Computed values

| crystal | case | theory | remark | result |
|---|---|---|---|---|
| GaN (P63mc) at a doping level of 1.2×10²¹ cm⁻³ (2.78% substitution of Ga by Mn) | periodic impurity array (q = 0), undoped r2SCAN latt. params., site sym. 3m, w/o SOC | TASK on r2SCAN geometries | not checked against measurements | M$_{tot}$ per dopant 4 μ_B; Mn magnetic moment 3.89 μ_B; mag. moment on the atoms bonded to Mn -0.22 μ_B |
| InAlP2 (P-4m2) with O on 3.12% of the P sites (6.8×10²⁰ cm⁻³) | ordered alloy, periodic array of neutral dopants, at the undoped r2SCAN lattice, no spin-orbit coupling | TASK on r2SCAN geometries | not checked against measurements | M$_{tot}$ per dopant 1 μ_B; O magnetic moment 0.07 μ_B; mag. moment on the atoms bonded to O 0.18 μ_B |
| heavily Pb-doped In$_{2}$O$_{3}$ (Ia-3) with 3.12% substitution on the In sublattice (9.5×10²⁰ cm⁻³) | charge-neutral periodic doping, site bonded to 6 oxygen atoms, cell fixed to the undoped r2SCAN lattice, dopant site symmetry 2, no spin-orbit interaction | r2SCAN | not checked against measurements; another form is close in energy, and other methods may prefer it; its carriers are neither clearly free nor bound | M$_{tot}$ per dopant 0.15 μ_B; Pb magnetic moment 0.04 μ_B; mag. moment on the atoms bonded to Pb 0.07 μ_B |
| β-Ga$_{2}$O$_{3}$:Ta (C2/m) with [Ta] = 3.2×10²¹ cm⁻³ (8.33% of the Ga sites) | uncharged dopants in a regular array, each next to 6 oxygen atoms, r2SCAN lattice as before doping, mirror-only site symmetry, SOC ignored | r2SCAN | not checked against measurements; dopant states pin the Fermi level, so the carrier count is an estimate | M$_{tot}$ per dopant 1.24 μ_B; Ta magnetic moment 0.89 μ_B; mag. moment on the atoms bonded to Ta 0.01 μ_B |
| β-Ga$_{2}$O$_{3}$:Se (C2/m) with [Se] = 1.6×10²¹ cm⁻³ (4.17% of the Ga sites) | uncharged dopants in a regular array, each next to 4 oxygen atoms, r2SCAN lattice as before doping, mirror-only site symmetry, SOC ignored | r2SCAN | not checked against measurements; another form is close in energy, and other methods may prefer it | M$_{tot}$ per dopant 1 μ_B; Se magnetic moment 0.44 μ_B; mag. moment on the atoms bonded to Se 0.30 μ_B |
| 4H-SiC (P63mc) with Tl on 1.56% of the C sites (7.6×10²⁰ cm⁻³) | periodic array of neutral dopants, site beside 4 Si (hexagonal), at the undoped r2SCAN lattice, site symmetry 3m, no spin-orbit coupling | TASK on r2SCAN geometries | not checked against measurements; another form is close in energy, and other methods may prefer it | M$_{tot}$ per dopant 1 μ_B; Tl magnetic moment 0.22 μ_B; mag. moment on the atoms bonded to Tl 0.19 μ_B |
| CdTe (F-43m) with In on 3.12% of the Cd sites (4.5×10²⁰ cm⁻³) | periodic array of neutral dopants, at the undoped r2SCAN+rVV10 lattice, no spin-orbit coupling | r2SCAN | not checked against measurements; its carriers are neither clearly free nor bound | M$_{tot}$ per dopant 0.67 μ_B; In magnetic moment 0.18 μ_B; mag. moment on the atoms bonded to In 0.28 μ_B |